First-principles data

Within r2SCAN ΔSCF on r2SCAN+rVV10 geometries, a surface Ir atom (bonded to 9 Ir, and to O of the adsorbate; 1.2 Å below the adsorbate-free surface's top heavy atom) beside intact adsorbed acetic acid on Ir(111) surface with a 1/4 ML (2×2) oxygen overlayer in fcc hollow sites (coverage 0.98 per nm²) (remark: at best metastable, as a reacted form is lower) is found to have an Ir 4f7/2 BE (vs. E_F, one-point calibration to experiment) of 60.52 eV, an Ir 4f7/2 CLS relative to the substrate component of -0.28 eV, an Ir 4f7/2 initial-state shift vs. the substrate line of -0.32 eV and a final-state contribution to the Ir 4f7/2 core-level shift relative to the substrate peak of 0.04 eV.